According to DFT-r2SCAN, In substituting for Mg in MgScZr2C [P4/mmm] (1 in 8) has a substitution energy of -1.67 eV. At the PBEsol+SOC level, Tl₂MnCl₂Br₄ [No. 139] shows a net magnetic moment of 0.33 μB/atom. At the DFT-HSE06 level, a neutral N interstitial in Ca3AsP2 [P-62m] (36-atom cell) (remark: doubtful) shows a calculated widest gap near the Fermi level of 0.574 eV. At the PBEsol+DMFT level, the point defect Mn_Sb in famatinite (Cu₃SbS₄) (1-in-4 replacement) shows a largest lasting moment of a d shell in the paramagnet of 3.942 μB and a largest instantaneous moment of a d shell of 4.076 μB. At the MS-PBEl level, BeZn₄Se₃Te₂ [No. 44] shows a mean electron effective mass of 0.13 m_e. According to DFT-PBEsol, Ni₂Cu₃In₅ [No. 8] has a volume of 16.4 Å³/atom. According to OFR2, the point defect W_Ca in CaGa₄O₇ [No. 15] (1-in-4 replacement) (remark: doubtful: the moment doesn't fit the electron count, so bands are partly filled on this k-mesh) has a net spin moment of the cell of 3.037 μB and a largest spin moment on one atom of 2.231 μB. According to PET-OMAD-S (machine-learned potential), Ta₂NbSi₂ [No. 127] (remark: without LO-TO splitting) has a highest zone-center phonon frequency of 465 cm-1. According to DFT-PBEsol, Mg₃WN₃ [No. 63] has a lowest optical phonon at the zone centre (negative if imaginary) of 106.8 cm⁻¹. At the rVV10 level, VTe₂ [No. 187] shows a lattice constant a of 3.672 Å and a lattice constant c of 27.10 Å. According to r2SCAN+rVV10, a ZrTiCu(100) slab [No. 129] (7.6 Å thick film) has a density of states within about 0.2 eV of the Fermi level of 1.059 states/eV per atom. According to DFT-PBEsol, Zn substituting for Mg in Mg2MoPd9 [P4/mmm] (1 in 8) has a substitution energy of 0.59 eV. At the DFT (LDA) level, a neutral Ge vacancy (site 1 of 7) in SnGe7Se8 [Pm] (32-atom cell, from the pure elements) (remark: doubtful: the cells may differ in a second way, such as a distortion that only some of them made, so their differences needn't come from the stated change) shows a formation energy of 1.13 eV. At the r2SCAN+rVV10 level, Ca₃Ni₂Ga₃ [No. 12] shows a density of states within about 0.2 eV of the Fermi level of 0.471 states/eV per atom. At the rev-vdW-DF2 level, Sb₆Se₆Te₂S [No. 8] shows a formation energy of -0.25 eV/atom. At the HSEsol level, Sr2Fe2OSe2F2 [I4/mmm] (remark: doubtful) shows a calculated band gap of 1.33 eV. According to BEEF-vdW, Ga substituting for In in Hf6RuIn2 [P-62m] (1 in 6) has a density of states within about 0.4 eV of the Fermi level of 1.038 states/eV per atom. At the DFT-HSE06 level, K₂AgAuC₄ [No. 47] shows a mean electron effective mass of 0.42 m_e. According to DFT-PBEsol, the point defect Co_Ir (9-fold site) in Ir₅Sn₇ [No. 107] (1-in-15 replacement) has a density of states within about 0.4 eV of the Fermi level of 0.395 states/eV per atom. At the DFT-PBEsol level, MgSc₂Au [No. 123] shows a bulk modulus of 83 GPa. At the HSE12 level, the neutral point defect V_Hf in ordered Hf₀.₂₅Zr₀.₇₅Co [No. 47] (32-atom host supercell) shows a density of states within about 0.4 eV of the Fermi level of 0.496 states/eV per atom. According to DFT-HSE06, the neutral point defect Cu_Ni in YNiCuSi₂ [No. 119] (25-atom host supercell) has a density of states within about 0.4 eV of the Fermi level of 0.268 states/eV per atom. According to DFT-HSE06, the neutral point defect V_In in FrTl₂In [No. 11] (32-atom host supercell) has a density of states within about 0.4 eV of the Fermi level of 0.425 states/eV per atom. At the DFT-r2SCAN level, a ScZrP₂(110) slab [No. 123] (5.2 Å thick film) shows a mean distance to the nearest neighbour of 2.614 Å, a distance between the film's outermost nuclei of 2.925 Å and a shortest distance between two atoms of 2.593 Å. According to DFT-r2SCAN, the point defect Ca_La (8-fold site) in LaTaN₂O [No. 26] (1-in-8 replacement) has a substitution energy of 2.70 eV. According to DFT-HSE06, Mg2Y2Cu [Ibam] has a density of states within about 0.2 eV of the Fermi level of 0.577 states/eV per atom. At the TM level, the neutral point defect V_Hf (site 3 of 3) in ordered Hf₀.₃₇₅Zr₀.₅Ti₀.₁₂₅N [No. 8] (48-atom host supercell) shows a density of states within about 0.4 eV of the Fermi level of 0.303 states/eV per atom. According to DFT-HSE06, Nb4NiPdS8 [P-1] (remark: doubtful: it includes the strain energy of another functional's geometry) has a formation energy of -0.98 eV/atom. At the r2SCAN+D4 level, the point defect Sb_As (6-fold site) in As₂SSe₂ [No. 12] (1-in-12 replacement) shows a substitution energy of -0.20 eV. According to DFT-HSE06, the neutral point defect Ir_In in Sr₂Ir₂InSi [No. 99] (24-atom cell, chemical potentials of the pure elements) (remark: doubtful: it includes the strain energy of another functional's geometry) has a formation energy of 1.37 eV. According to PET-OMat-S+D3(BJ) (machine-learned potential), Ge substituting for In in InAl3B2P6 [P1] (1 in 4) has a substitution energy of -0.30 eV. At the DFT-PBEsol level, Co4NiCu [P-6] shows a density of states within about 0.4 eV of the Fermi level of 1.028 states/eV per atom, a spin polarisation near the Fermi level of -65.80 % and a largest spin moment on one atom of 1.675 μB.